crystal & symmetry & system & theory & remark & result \\
\hline
AgBi$_2$F$_8$ & C2/m & at a pressure of 5 GPa & DFT (r2SCAN) & - & electronic DOS in a window of about ±0.4 eV centered on the Fermi energy 0.392 states/eV per atom \\
TiCr$_2$AlC$_2$ & P6$_3$/mmc & +2% strain along [0001], no Poisson relaxation & DFT (r2SCAN) & - & electronic DOS in a window of about ±0.4 eV centered on the Fermi energy 0.514 states/eV per atom; spin polarisation of the electronic states near the Fermi level 29.02 %; maximum spin magnetic moment on a single atom 1.648 μ_B \\
In$_2$C$_3$P$_6$ & Cmmm & - & DFT (LDA) & - & electronic DOS in a window of about ±0.4 eV centered on the Fermi energy 0.323 states/eV per atom \\
TaPt$_3$ & Pmmn & - & PBEsol+SOC & - & electronic DOS in a window of about ±0.4 eV centered on the Fermi energy 0.535 states/eV per atom \\
Ta5S8 & C2/m & +2.4% biaxial strain in the (100) plane & DFT (LDA) & - & electronic DOS in a window of about ±0.4 eV centered on the Fermi energy 0.412 states/eV per atom \\
Mn$_3$Co$_2$PtNi$_2$ & Fmm2 & - & DFT (PBEsol) & doubtful & electronic DOS in a window of about ±0.4 eV centered on the Fermi energy 1.169 states/eV per atom; maximum spin magnetic moment on a single atom 2.797 μ_B \\
Sc$_6$CrIr$_5$ & Immm & at a pressure of 1.5 GPa & DFT (PBEsol) & - & electronic DOS in a window of about ±0.4 eV centered on the Fermi energy 0.517 states/eV per atom; spin polarisation of the electronic states near the Fermi level -32.03 %; maximum spin magnetic moment on a single atom 2.881 μ_B \\
Ba$_2$MnNbO$_6$ & Fm$\bar{3}$m & ferromagnetic configuration & r2SCAN+rVV10 & - & electronic DOS in a window of about ±0.4 eV centered on the Fermi energy 0.166 states/eV per atom; spin polarisation of the electronic states near the Fermi level 99.99 %; maximum spin magnetic moment on a single atom 3.773 μ_B \\
Al$_3$Ga$_4$N$_4$P$_3$ & Imm2 & +3% [010] uniaxial strain & rev-vdW-DF2 & - & electronic DOS in a window of about ±0.4 eV centered on the Fermi energy 0.048 states/eV per atom; energy relative to the unstrained structure 7.028 meV atom⁻¹; axial stress under uniaxial loading (tensile positive) 5.036 GPa \\
SrMg$_2$Ir$_4$Si$_4$ & I$\bar{4}$2m & -3% strain along [100], no Poisson relaxation & DFT (r2SCAN) & - & electronic DOS in a window of about ±0.4 eV centered on the Fermi energy 0.363 states/eV per atom; energy relative to the unstrained structure 12.43 meV atom⁻¹; axial stress under uniaxial loading (tensile positive) -7.562 GPa \\
Hf$_2$WNi$_4$Ge$_4$ & Immm & - & DFT (PBEsol) & - & electronic DOS in a window of about ±0.4 eV centered on the Fermi energy 0.597 states/eV per atom \\
BaScRhO$_6$ & P$\bar{3}$1c & -3% (0001) biaxial strain & DFT (PBEsol) & - & electronic DOS in a window of about ±0.4 eV centered on the Fermi energy 0.701 states/eV per atom; spin polarisation of the electronic states near the Fermi level 10.47 %; maximum spin magnetic moment on a single atom 0.384 μ_B \\
TaSn$_3$SSe$_7$ & P3m1 & +0.5% (0001) biaxial strain & DFT (LDA) & - & electronic DOS in a window of about ±0.4 eV centered on the Fermi energy 0.229 states/eV per atom \\
monteponite (CdO) & - & - & DFT (LDA) & - & electronic DOS in a window of about ±0.4 eV centered on the Fermi energy 0.299 states/eV per atom \\
LaScNb2Si2 & Ima2 & - & HSEsol & - & electronic DOS in a window of about ±0.4 eV centered on the Fermi energy 0.551 states/eV per atom \\
Zr$_2$Ti$_2$Ru$_3$N$_7$ & R3m & -1.5% (0001) biaxial strain, out-of-plane dimension fixed & hybrid DFT (HSE06) & - & electronic DOS in a window of about ±0.4 eV centered on the Fermi energy 0.137 states/eV per atom; energy relative to the unstrained structure 11.84 meV atom⁻¹; average in-plane normal stress (+ tensile, − compressive) -12.73 GPa \\